BaAcScHfO6 in I-4 by DFT-r2SCAN -> V/N 14.2 Å^3/atom
LaNbO3 in Pnma by DFT-r2SCAN -> computed band-gap energy 0.27 eV
Tl4BaSnTe4 in R-3m by r²SCAN+rVV10 -> compression modulus 25 GPa
LiMo3Se3 in P-3 by r²SCANh -> heat of formation -0.73 eV per atom
trigonal OsTiLaO6 in P312, no. 149 by DFT-r2SCAN -> computed smallest direct gap 1.60 eV
cubic Cu3Cl4 in P-43m, no. 215 by DFT-r2SCAN -> crystallographic density Dx 3.77 g/cm3, E_coh per atom 3.10 eV per atom, N(EF) 0.819 per eV per atom
monoclinic MnNiTl2Br6 in P2_1/c, no. 14 by r²SCAN+U+rVV10 -> crystallographic density Dx 6.08 g/cm3, formation energy with respect to competing phases 42 meV per atom
hexagonal Al3AgSc2 in P6_3/mmc, no. 194 by DFT-r2SCAN -> net magnetic moment μ 0.06 μB per atom
Rh2Cd2Tl in P4/mmm by DFT-r2SCAN -> V/N 19.5 Å^3/atom
Cs2CoGaO4 in P1 by r²SCAN+rVV10 -> net magnetic moment μ 0.00 μB per atom
elpasolite Rb2NaYF6 in Fm-3m by r²SCAN0 -> computed band-gap energy 10.19 eV
Na2NpO4 in Cmmm by DFT-r2SCAN -> compression modulus 45 GPa
antiperovskite BiSr3N by DFT-r2SCAN -> ε∞ (r2SCAN) 9.26
monoclinic CsAsS2 in P2_1/c, no. 14 by DFT-r2SCAN -> net magnetic moment μ 0.00 μB per atom
monoclinic FeZnAg2O4 in P2/m, no. 10 by DFT-r2SCAN -> crystallographic density Dx 6.84 g/cm3, formation energy with respect to competing phases -2 meV per atom, E_coh per atom 3.91 eV per atom, N(EF) 0.12 per eV per atom
LiYRh4B4 in F222 by DFT-PBE -> net magnetic moment μ 0.00 μB per atom
La2NiOsO6 in P21/c by DFT-PBE -> V/N 12.7 Å^3/atom
scheelite-type EuAsO4 by DFT-PBEsol -> Hubbard-I f-to-conduction-band excitation energy 8.4 eV
RbCdBrCl2 in Cmmm by DFT-r2SCAN -> crystallographic density Dx 3.90 g/cm3, formation energy with respect to competing phases 26 meV per atom, E_coh per atom 2.79 eV per atom
tetragonal ordered Mg0.5Zn0.5Te in I-42d, no. 122 by HSEsol -> net magnetic moment μ 0.00 μB per atom
Ca5Pd9Tl2B2 in P-6m2 by DFT-r2SCAN -> heat of formation -0.61 eV per atom
orthorhombic CoLuGe in Pnma, no. 62 by DFT-r2SCAN -> largest site-resolved magnetic moment 1.12 Bohr magnetons, magnetic polarization J 0.00 T, magnitude of the spin polarisation P at the Fermi energy 0.0 %, energy of the lowest non-ferromagnetic order relative to the ferromagnetic state -58 meV per magnetic atom
hexagonal AgBa2O2Cl in P6_3/mmc, no. 194 by r²SCAN+rVV10 -> heat of formation -2.27 eV per atom
monoclinic Ir2Ca2AsP in P2_1, no. 4 by DFT-r2SCAN -> V/N 20.7 Å^3/atom
hexagonal PtZr2As2 in P6_3/mmc, no. 194 by DFT-r2SCAN -> V/N 19.2 Å^3/atom
monoclinic SBrF8As in P2_1, no. 4 by r²SCAN+D4 -> V/N 16.3 Å^3/atom
Zr3MoO9 in P-3 by r²SCAN+rVV10 -> V/N 14.9 Å^3/atom
monoclinic FeCoO3 in C2/m, no. 12 by r²SCAN+U -> heat of formation -1.39 eV per atom
monoclinic TaOCl2 in C2/m, no. 12 by r²SCAN+rVV10 -> elastic shear modulus 35 GPa, elastic modulus (E) 84 GPa
hexagonal Nb2Ti7 in P-62m, no. 189 by DFT-r2SCAN -> V/N 17.3 Å^3/atom
monoclinic P8Cl in C2/m, no. 12 by r²SCAN+rVV10 -> elastic shear modulus 19.2 GPa, elastic modulus (E) 47.4 GPa
orthorhombic TiScSi2 in Pmn2_1, no. 31 by DFT-r2SCAN -> V/N 16.3 Å^3/atom